formula  symmetry  case  method  result
Fe₆VTi  R3̄m  -  r2SCAN  density ρ 7.31 g/cm^3; cohesive energy (E_coh) 4.73 eV per atom; electronic density of states at the Fermi level N(E_F) 0.524 per eV per atom
NbYSrBaO₆(100) slab  F4̄3m  -  r2SCAN  surface energy per unit area 1.07 J/m^2
CsMgMnBi2  I-4m2  -  r2SCAN  density ρ 5.97 g/cm^3; decomposition energy (negative if stable) 19 meV atom⁻¹; cohesive energy (E_coh) 2.42 eV per atom; electronic density of states at the Fermi level N(E_F) 0.32 per eV per atom
Zr₂MgYSrN₅  P3m1  -  r2SCAN  magnetization M 0.00 μ_B/atom
ordered Ti₂Co₃RhIn₁.₅Ga₀.₅  R3̄m  -  r2SCAN  bulk modulus K 163 GPa
Mo₃Fe₄O₁₄  I4̄2m  -  r2SCAN+U  μ₀M (noncollinearity allowed) 0.25 T; energy of the FM state above the lowest magnetic order (collinear or noncollinear) 164 meV per magnetic atom
LiSi₂N₃  Cmc2₁  -  PBE0  calculated direct gap E_g^dir 7.75 eV; density ρ 3.02 g/cm^3; decomposition energy (negative if stable) -106 meV atom⁻¹
Y7Zn2H10  I4/mmm  -  r2SCAN  shear modulus G 49 GPa; E-modulus 122 GPa
Mn₃CdO₄  P4̄3m  -  r2SCAN+U  density ρ 5.06 g/cm^3; decomposition energy (negative if stable) 42 meV atom⁻¹
Zr₂GaScNaN₅  R3m  -  r2SCAN  bulk modulus K 154 GPa
CrAlO₄F  P4/n  -  r2SCAN+rVV10  density ρ 3.60 g/cm^3; decomposition energy (negative if stable) -3 meV atom⁻¹; cohesive energy (E_coh) 5.35 eV per atom
NiCuCaTe₃  P1  -  r2SCAN  magnetization M 0.00 μ_B/atom
NiFe₃Y₆  R3̄m  -  r2SCAN  bulk modulus K 44 GPa
Li₅AsO  Ama2  -  a learned potential, on a structure that the potential relaxed and DFT didn't  MLIP-relaxed volume (no DFT relaxation) 12.21 Å³ per atom; formation energy from a machine-learning potential on its own relaxed structure without DFT relaxation -1.329 eV per atom; energy relative to competing phases from a machine-learning potential, on a geometry optimized with the potential but not with DFT 40 meV atom⁻¹
TaY₂Te₅  P1̄  -  r2SCAN+rVV10  V/N 32.6 Å³ per atom
SnNi₂O₄  Fd3̄m  -  r2SCAN+U  V/N 11.2 Å³ per atom
SnHfCo₂O₆  Pmn2₁  -  r2SCAN+U+rVV10  calculated band gap 1.68 eV
ordered Ga₀.₅Al₀.₅BO₃  C2/c  -  r2SCAN  bulk modulus K 255 GPa
rhombohedral CsGeBr3  R3m  (0001) surface  r2SCAN+rVV10  surface energy per unit area 0.21 J/m^2
Ru₂RhO₆  C2/m  without spin polarization  r2SCAN  formation energy per atom -1.04 eV per atom
MnCoGa  I-4m2  -  r2SCAN  decomposition energy (negative if stable) 308 meV atom⁻¹; electronic density of states at the Fermi level N(E_F) 0.34 per eV per atom
KBC₂O₆  I4̄2d  -  HSE06  formation energy per atom -1.79 eV per atom
WNbSrO₆  Pnma  -  r2SCAN  calculated band gap 0.00 eV
CoMn₂₂B₆  C2  -  r2SCAN  bulk modulus K 121 GPa
Hg₃Tl₂Te₄  C2/c  -  r2SCAN+rVV10  bulk modulus K 25 GPa
Mn2Al3Si2  I4/mmm  double counting: fixed, bands: pbesol, kelvin: 600  PBEsol+DMFT at 600 K with a fixed double counting, paramagnetic  band gap of the paramagnetic state from DMFT 0.0 eV; DMFT mass enhancement 1.27; Sommerfeld coefficient γ per formula unit from DMFT 7.5 mJ/(mol K²); long-lived local magnetic moment (DMFT) 0.21 μ_B; largest instantaneous local magnetic moment along one axis from DMFT 1.80 μ_B
MoN₈  P4/mcc  -  r2SCAN  formation energy per atom 0.08 eV per atom
GaMnSi  Pmma  -  r2SCAN  magnetization M 0.72 μ_B/atom
GaZnCuS₃  P2₁  -  r2SCAN  formation energy per atom -0.79 eV per atom
AgAc₂CaAs₃  R3m  -  HSE06  calculated band gap 0.91 eV
IrSb₂O₅  Cc  -  r2SCAN+rVV10  density ρ 8.66 g/cm^3; decomposition energy (negative if stable) 95 meV atom⁻¹; cohesive energy (E_coh) 4.70 eV per atom; electronic density of states at the Fermi level N(E_F) 0.16 per eV per atom
ZnIn2SnO6  Pna21  -  r2SCAN+rVV10  magnetization M 0.00 μ_B/atom